Computed values

DFT (LDA) run on ordered Hf0.5Zr0.5I2Cl (C2) (remark: doubtful) finished: density of states within about 0.4 eV of the Fermi energy = 0.572 states/eV per atom
DFT (r2SCAN) run on LaAg2Al2 (Cmme), Li_{Ag} center (4-fold site), 1 in 12 finished: density of states within about 0.4 eV of the Fermi energy = 0.563 states/eV per atom
hybrid DFT (HSE06) run on YZr2N3 (P-3m1), Sc_{Zr} center, 1 in 8 finished: density of states within about 0.4 eV of the Fermi energy = 0.218 states/eV per atom
rMS-RPBEl run on K2NbCl6 (potassium hexachloroniobate(IV)) (P4/mnc), I_{Cl} center (1-fold site), 1 in 24 finished: density of states within about 0.4 eV of the Fermi energy = 0.818 states/eV per atom
r2SCAN+D3(BJ) run on La3Zn8In3 (C2/m), La_{In}^{×} center (8-fold site), 28-atom cell finished: density of states within about 0.4 eV of the Fermi energy = 0.511 states/eV per atom
DFT (r2SCAN) run on Zr3Cr2N5 (C2/m), neutral Zr vacancy (site 1 of 2), 30-atom cell finished: density of states within about 0.4 eV of the Fermi energy = 0.248 states/eV per atom, spin polarization P close to the Fermi level = -9.13 %, net μ_spin per cell = 13.49 μ_B, largest atomic spin magnetic moment = 2.440 μ_B
DFT (r2SCAN) run on TaRhCo2 (P4/mmm), Ni_{Rh} center, 25% Ni (remark: doubtful: the average over energy may be far from the value at the Fermi level itself, and can even change the other way) finished: density of states within about 0.4 eV of the Fermi energy = 0.776 states/eV per atom
BLYP run on Ba2TiRuO6 (I4/mmm) finished: density of states within about 0.4 eV of the Fermi energy = 0.301 states/eV per atom, spin polarization P close to the Fermi level = -50.70 %, largest atomic spin magnetic moment = 1.295 μ_B